First-principles data

formula	symmetry	case	functional	remark	result
Ca6S2OCl6	P-31m, no. 162	-	PBEsol+D3	-	m_e* 0.68 m_e
CuAu2Te4	C2/m, no. 12	Br-for-Te substitution (7-fold site), site fraction 1/16	PET-OMat-S (machine-learned potential)	-	energy of substitution -0.17 eV
Zr3Ti4As4	Immm, no. 71	neutral antisite Ti on the As sublattice (9-fold site), relative to the pure elements, supercell of 33 atoms	DFT (PBEsol)	-	E_form 3.43 eV
ZnTe	Pmmn, no. 59	In-for-Zn substitution (site 1 of 2), site fraction 1/12	PBEsol+D3(BJ)	doubtful	net spin magnetization integrated over the cell 0.219 Bohr magnetons; maximum local spin moment 0.029 Bohr magnetons
Ag8Al	I4/mmm	(100) surface, 8.5 Å film	r2SCAN meta-GGA	-	electron work function 4.22 eV
HfNb2B4	Immm, no. 71	-	HSE06 hybrid DFT	-	average DOS within approximately ±0.2 eV of the Fermi level 0.133 states/eV per atom
ZrTi2WN2	Amm2, no. 38	(010) facet, film 6.9 angstroms in thickness	DFT-LDA	-	electron work function 3.27 eV
Ca2Pd2Bi	P4/mbm, no. 127	-	rev-vdW-DF2	doubtful: it includes the strain energy of another functional's geometry	formation energy -0.70 eV per atom
Cd4Zn4S3Se5	P3m1, no. 156	Cu-for-Zn substitution (site 2 of 4), site fraction 1/12	HSE06 hybrid DFT	doubtful: a missing or small moment may come from starting with too little spin, or none	computed width of the largest electronic gap close to E_F 1.700 eV; net spin magnetization integrated over the cell 0.000 Bohr magnetons; maximum local spin moment 0.000 Bohr magnetons
Cu3Nb2O8	P-1, no. 2	Sc-for-Cu substitution (site 2 of 2), x_Sc = 8.33%	DFT (PBEsol)	not the ground state	average DOS within approximately ±0.4 eV of the Fermi level 0.240 states/eV per atom; degree of spin polarisation around E_F -40.75 %; net spin magnetization integrated over the cell 9.972 Bohr magnetons; maximum local spin moment 0.590 Bohr magnetons
Hf2S3Se	Pm	-	HSE06+D3	-	average interlayer distance d 6.131 Å
BaPt4Ge12	Im-3, no. 204	Ag-for-Pt substitution, site fraction 1/8	HSE06 hybrid DFT	-	average DOS within approximately ±0.4 eV of the Fermi level 0.391 states/eV per atom